Simulation summary

| Compound | Symmetry | Case | Functional | Remark | Result |
|---|---|---|---|---|---|
| the gas-phase dissociative electron attachment e⁻ + CuCl(thf) → CuCl⁻ + THF | - | thf: tetrahydrofuran | CCSD(T)//ωB97X-D3(BJ) | not checked against measurements | thermochemical threshold energy at 0 K 0.35 eV |
| interstitial H near the interface of nitrided SiO2 on 4H-SiC(11-20) | - | 4.9 Å into the amorphous SiO2 from interface 2, bonded to 1 O at charge +1, bonded to 1 Si at charge -1 | HSE06 | one site in one model; a metastable level; its depth differs with its charge; this method missed its lab check | transition level above valence band of 4H-SiC (0/-1) 1.64 eV; transition level below conduction band of 4H-SiC (0/-1) 1.49 eV; transition level above valence band of amorphous SiO2 (0/-1) 4.21 eV; transition level below conduction band of amorphous SiO2 (0/-1) 3.26 eV |
| reaction Ru(Me-amd)2(CO)2* → Ru(CH3NC(CH3)NCH2)(Me-amd)(CO)2* + H* on Ru(0001) precovered with 12.6 Si per nm² | - | 1.59 nm² cell, Me-amd: N,N'-dimethylacetamidinate | r²SCAN+rVV10//rev-vdW-DF2 | the same calculation in rev-vdW-DF2 missed its lab check on clean surfaces' barriers; the surface itself rearranges; an adsorbed state may be short-lived; the layer has a lower arrangement that the search missed; the search may have missed a lower arrangement of the layer | activation barrier from the adsorbed reactant 0.47 eV |
| Li and Ti co-doped wurtzite GaN (4.17% and 8.33% of cation sites, respectively) | - | cell relaxed to zero stress, single Ga42Ti4Li2N48 SQS, all units switched together via the layered hexagonal phase | r²SCAN+rVV10 | not checked against measurements | switching barrier 374.8 meV per formula unit; energy of the reversed state relative to the start, with the dopants left in place -5.0 meV per formula unit; spontaneous polarization (half the charge switched along c) 132.1 μC/cm² |
| selenium-doped GaAlAs2 (P-4m2) containing 3.4×10²⁰ cm⁻³ of substitutional Se_As (1.56% of that sublattice) | - | periodically doped ordered alloy, neutral impurities, r2SCAN cell parameters from before doping, excluding SOC | r2SCAN | not checked against measurements | band velocity relative to the undoped band's (corrected for the array's band folding, at the Fermi surface) 1; spectral weight kept by the unfolded band (at the Fermi surface) 91 %; share of the band on Se (at the Fermi surface) 2.5 %; share of the band on the replaced atom before doping (at the Fermi surface) 0.6 % |
| low quartz (SiO2) | - | hafnium-for-silicon substitution complexed with a sulfur-for-oxygen substitution, charge +3, spin 1/2, about C1 symmetry, nucleus: Hf with 6 O at 1.89 to 2.56 Å, part of the defect, 3.84 Å from the atom with the most spin | PBEsol on HSE06 geometries | the isotropic part lacks core polarization | isotropic ¹⁷⁷Hf hyperfine coupling a -0.86 MHz; axial ¹⁷⁷Hf hyperfine coupling b (A∥ = a + 2b) 0.26 MHz |
| oxygen vacancy in 2:1:2 amorphous In-Ga-Zn oxide (In:Ga:Zn cation ratio) | - | independent structural model 1 with 161 atoms | DD-PBE0 | a learned potential made the glass; not checked against measurements; corrected for the glass's own relaxation | long-range migration barrier from the deepest site (charge +2) 1.63 eV |
| amorphous Ga2O3 | - | 108 O atoms, defect-free, quenched sample 8 | r2SCAN | such values missed their lab check; a learned potential made the glass | mean size of the quadrupole coupling C_Q of ¹⁷O (over all) 5.15 MHz; mean size of the quadrupole coupling C_Q of ¹⁷O (over the 102 bonded to 3 metals) 5.25 MHz; mean size of the quadrupole coupling C_Q of ¹⁷O (over the 5 bonded to 4 metals) 2.98 MHz |
| Pd_Ni in a-Ni50Zr50 | - | averaged over the different sites | PBEsol on r²SCAN geometries | not checked against measurements; a learned potential made the glass; only 1 site gave a value; sites were chosen for an easy hop of the host's atom | binding energy to a neighbouring Ni vacancy (positive if they attract) -0.20 eV; barrier to hop into a neighbouring Ni vacancy 0.40 eV |
| magnesocene adsorbed on clean Pd(111) | - | coverage 0.95 per nm², reacted: split into MgC5H5 (on Pd) and C5H5 (on Pd), 5 Mg-C bonds opened | r²SCAN+rVV10 | - | nonlocal dispersion term of the adsorption energy -0.92 eV |
| cubic BAs | F-43m, no. 216 | carbon-for-arsenic substitution complexed with the hydrogen interstitial, charge -1, C3v symmetry, local vibrational mode: the 2nd highest of 7 found about its light atoms, a bend or wag of H across its bond to B, 2-fold degenerate | r2SCAN | further local modes may be missing | harmonic wavenumber 904 cm-1; harmonic wavenumber (64-site cell, one k-point) 915 cm-1 |
| reaction chd* → cyclo[CH2CHCHCHCHCH]* + H* on Rh(111) precovered with 1.3 hfac per nm² | - | 1.57 nm² cell, chd: 1,3-cyclohexadiene, hfac: hexafluoroacetylacetonate | optB88-vdW//rev-vdW-DF2 | the same calculation in rev-vdW-DF2 missed its lab check on clean surfaces' barriers | activation barrier from the adsorbed reactant 0.34 eV |
| SiGe (F-43m) with Mn replacing 3.12% of the Si atoms (7.3×10²⁰ cm⁻³) | - | periodically doped ordered alloy, neutral impurities, r2SCAN cell parameters from before doping, excluding SOC | r2SCAN | not checked against measurements; its carriers are neither clearly free nor bound; the valence band edge is ill-defined | calculated mean energy of the majority-spin impurity band in the gap (above the valence band edge) 0.31 eV; calculated bottom of the majority-spin impurity band in the gap (above the valence band edge) 0.09 eV; calculated top of the majority-spin impurity band in the gap (above the valence band edge) 0.59 eV; filling of the majority-spin impurity band in the gap 4 %; share on Mn of the majority-spin impurity band in the gap 20 %; share on Mn's neighbors of the majority-spin impurity band in the gap 29 % |
| a 5-atom Ni cluster on TiN(111), with a full layer of F in the places of the next N | - | lowest form found, unreacted with the surface | r²SCAN+rVV10 | this method missed its lab check; a larger cell may hold a lower, longer shape; rests on an intact structure that is metastable against reacting with the surface; an idealized termination | binding energy per atom against isolated adatoms (positive if bound) 1.17 eV; energy to detach one atom as an isolated adatom 1.67 eV; energy per atom relative to the bulk metal 2.45 eV; binding energy per atom against free atoms (positive if bound) 2.40 eV; energy to split into adsorbed clusters of 3 and 2 atoms 3.50 eV |
| clean W(110) dosed with 14.2 F atoms per nm² | - | one impact of a neutral 15 eV Ar atom, perpendicular impact 0.1 Å from the topmost atom (F), trajectory 0.08 Å from F at +1.6 Å relative to the top and 1.37 Å from W at the top, substrate T = 0 K | r²SCAN molecular dynamics | not checked against measurements; one trajectory, not a mean | kinetic energy of the reflected Ar 3.18 eV; share of its energy that the reflected Ar keeps 21.2 %; exit angle of the reflected Ar (from the normal) 30 degrees; scattering angle of the reflected Ar (from its incident direction) 150 degrees |
| gaseous CClBrI | - | name: bromochloroiodomethyl radical | binary-encounter-Bethe (BEB) theory on G0W0 levels//ωB97X-D3(BJ) | not checked against measurements | electron energy at the peak of the ionization cross section 62 eV |
| HfZrO4 | Pc, no. 7 | gallium-for-hafnium substitution complexed with an yttrium-for-zirconium substitution, polar orthorhombic phase, Hf and Zr in alternate (001) planes, charge -1, spin 1/2, about C1 symmetry, nucleus: O with 1 Ga at 2.00 Å, 1 Hf at 2.29 Å and 1 Y at 2.42 Å, with the most spin | HSE06 | this charge is never the stable one | net p spin on the atom (in its PAW sphere) 0.658 electrons |
| surface-bound CH3CH(CH3)NCHCH3 on aluminum-terminated Ni2Al3(10-11) | - | - | detailed balance with unit sticking on rev-vdW-DF2 | this method missed its lab check on binding energies | log10 of the desorption rate constant in s⁻¹ (200 °C) -4.5; log10 of the desorption rate constant in s⁻¹ (300 °C) -0.5; log10 of the desorption rate constant in s⁻¹ (400 °C) 2.3 |
| GaN | - | fluorine-for-nitrogen substitution complexed with an iron-for-gallium substitution, charge +2, spin 5/2, about Cs symmetry, nucleus: Ga with 4 N at 1.93 to 1.96 Å, 3.2 Å from the atom with the most spin, mean of 2 alike, the higher in isotropic coupling's size of 2 such | HSE06 | - | quadrupole coupling eQVzz/h of ⁶⁹Ga -7.51 MHz; field-gradient asymmetry η 0.72; net spin on the atom (in its Voronoi cell) 0.012 electrons; net s spin on the atom (in its PAW sphere) 0.002 electrons; net p spin on the atom (in its PAW sphere) 0.006 electrons; net d spin on the atom (in its PAW sphere) 0.005 electrons |
| zircon-type HfSiO4 | - | lanthanum-for-hafnium substitution complexed with a phosphorus-for-silicon substitution, charge +1, spin 1/2, about C2v symmetry, nucleus: Si with 4 O at 1.61 to 1.62 Å, 4.18 Å from the atom with the most spin, mean of 2 alike | r²SCAN on HSE06 geometries | not a gapped ground state in this method; the isotropic part lacks core polarization | isotropic ²⁹Si hyperfine coupling a 5.85 MHz; axial ²⁹Si hyperfine coupling b (A∥ = a + 2b) -0.35 MHz |
| α-SnO | P4/nmm | Y on Sn's site next to Y on Sn's site, charge +2 | r2SCAN | - | Bader charge of Sn (one atom 3.5 Å from the defect's centre) 1.31 e; Bader charge of O (one atom 3.5 Å from the defect's centre) -1.35 e; Bader charge of Sn (one atom 3.9 Å from the defect's centre) 1.26 e; Bader charge of O (mean over 3 atoms 4.2 Å from the defect's centre) -1.35 e; Bader charge of O (one atom 4.3 Å from the defect's centre) -1.31 e; Bader charge of Sn (one atom 4.7 Å from the defect's centre) 1.26 e |
| CoSi2 | Fm-3m | added Ge atom, having taken the site of one Co, which it pushed off | LAK + defect scattering theory | not checked against measurements; less reliable, as a host atom has left its site; probably only metastable against splitting into two defects | residual resistivity in the dilute limit 16.5 μΩ cm per at.% |
| amorphous In-Zn oxide (In:Zn = 5:1) | - | O atom (neighbours Zn at 1.90 Å (which has 4 O), In at 2.05 Å (5 O), In at 2.21 Å (4 O), In at 2.38 Å (6 O); 2.36 Å from the defect) at an O vacancy (charge 0; the missing O was bonded to 3 In; nearest metals In at 1.8 Å, In at 1.9 Å, In at 2.4 Å, Zn at 3.0 Å and In at 3.8 Å) | r²SCAN with a full core hole | such values missed their lab check; a learned potential made the glass | shift of the onset of the O K-edge absorption (relative to the same atom without the defect) -0.48 eV; shift of the centroid of the O K-edge absorption (relative to the same atom without the defect) -0.35 eV |
| trigonal SnS2 | P-3m1, no. 164 | 1T polytype | rev-vdW-DF2 | - | lattice constant a 3.687 Å; lattice constant c 5.882 Å |
| zinc-blende InP | F-43m | interstitial In, net spin 0 μB at charge +3 and 1 μB at charge +2 | r2SCAN | such barriers missed their lab check, and real ones can be far lower | classical capture barrier from the configuration-coordinate curves (electron capture at charge +3) 0.65 eV; Marcus capture barrier (electron capture at charge +3) 0.42 eV; classical capture barrier from the configuration-coordinate curves (hole capture at charge +2) 0.05 eV; Marcus capture barrier (hole capture at charge +2) 0.06 eV |
| alpha-Al2O3 | R-3c, no. 167 | silicon-for-aluminum substitution complexed with an yttrium-for-aluminum substitution, charge 0, spin 1/2, about C3 symmetry, nucleus: Si with 3 O at 1.71 Å, part of the defect and with the most spin | PBEsol on HSE06 geometries | this charge is never the stable one; the isotropic part lacks core polarization | isotropic ²⁹Si hyperfine coupling a -1770 MHz; axial ²⁹Si hyperfine coupling b (A∥ = a + 2b) -42.8 MHz |
| clean aluminum (111) surface | - | reaction Cl* + SiH3* → SiH3Cl (ligand's removal by a reducing agent's fragment; following SiH3Cl → SiH3* + Cl*; the grafted Si is bonded to one Al of the surface), 1.10 nm² surface cell | transition-state theory on rev-vdW-DF2//r²SCAN+rVV10 | not checked against measurements; its electronic state is in doubt | log10 of the rate constant of crossing the barrier in s⁻¹ (100 °C) -3.0; log10 of the rate constant of crossing the barrier in s⁻¹ (200 °C) 0.1; log10 of the rate constant of crossing the barrier in s⁻¹ (300 °C) 2.2; log10 of the rate constant of crossing the barrier in s⁻¹ (400 °C) 3.6 |
| orthorhombic Si2N2O | Cmc21, no. 36 | sinoite structure, axes c < b < a, uniaxial tension along [010], other stresses relaxed | r2SCAN | - | volume change (at 15% tensile strain) 7.3 %; volume change (at 17.5% tensile strain) 8.1 %; volume change (at 20% tensile strain) 8.9 %; volume change (at 22.5% tensile strain) 9.5 %; volume change (at 25% tensile strain) 10.2 %; volume change (at 27.5% tensile strain) 10.9 % |
| Nb_Ru in a-Ru50Zr50 | - | averaged over the different sites | RPBE on r²SCAN geometries | not checked against measurements; a learned potential made the glass | substitution energy (against bulk Nb and bulk Ru) 0.99 eV |
| amorphous indium gallium zinc oxide with an atomic ratio of In:Ga:Zn = 3:1:1 | - | O atom (bonded to 2 In and 1 Ga; 3.47 Å from the defect) at interstitial H (charge +1; as a hydroxyl; nearest metals In at 2.3 Å, In at 2.6 Å, In at 2.7 Å, In at 2.9 Å and In at 3.3 Å) | HSE06 on r²SCAN geometries | such values missed their lab check; a learned potential made the glass; includes a lasting rearrangement of the glass | quadrupole coupling C_Q of ¹⁷O 5.24 MHz |
| O vacancy with 2 of its neighboring O swapped for 2 N, near the a-HfO2/a-In2O3 interface | - | depth in a-In2O3 = 6.5 Å, relative to interface 1 | HSE06 | one site in one model; a lower structure may be missing; involves a charge at which two N have bonded as N2 or its anion; the defect moves or rebonds away from this site; includes a wider rearrangement of the stack; not checked against measurements | passivation reaction energy (negative if exothermic) exchanging atoms with N2 molecules and O2 molecules (Fermi level at mid-gap of amorphous In2O3) -0.14 eV |
| amorphous In-Ga oxide (In:Ga = 1:1) | - | O atom (neighbours In at 2.04 Å (which has 5 O), In at 2.07 Å (5 O), In at 2.10 Å (5 O); 2.58 Å from the defect) at an O vacancy (charge +2; the missing O was bonded to 3 In and 1 Ga; nearest metals In at 2.4 Å, In at 2.5 Å, Ga at 2.7 Å, In at 2.7 Å and Ga at 3.2 Å) | HSE06 on r²SCAN geometries | such values missed their lab check; a learned potential made the glass; the structure isn't a minimum in HSE06 | quadrupole coupling C_Q of ¹⁷O 6.19 MHz; field-gradient asymmetry η 0.21 |